We ran r2SCANh on ordered SrSn0.5Ge1.5P3O12 (P-1) and found that its computed energy band gap is 5.55 eV.
When the (100) surface plane of ZnNiSi (F-43m) (no spin) is calculated with DFT (r2SCAN), the specific surface energy is 1.35 J/m².
We ran DFT (r2SCAN) on Pr3Nd2Pt2Bi (Fmm2) (remark: 4f moments left out) and found that its magnetic moment is 0.00 Bohr magnetons per atom.
When the (10-12) surface plane of Ti3C2N (P-3m1) is calculated with the study of adsorption in HSE06+D4 (starting from r2SCAN's structures), the energy of adsorption of hydrogen from D4-corrected HSE06 is -0.26 eV, the energy of adsorption of chlorine from D4-corrected HSE06 is -0.97 eV and the E_ads(H) − E_ads(Cl) (HSE06+D4) is 0.70 eV.